Calculated properties

HSE06 on r²SCAN geometries gives a Ga atom (bonded to 5 O at 1.83 to 2.15 Å) in low-density amorphous structure of InGaZnO4 at 5.24 grams per cubic centimetre (defect-free, quenched sample 7) (remark: such values missed their lab check; a learned potential made the glass) a ⁷¹Ga quadrupole coupling C_Q (eQV_zz/h) of -13.3 MHz.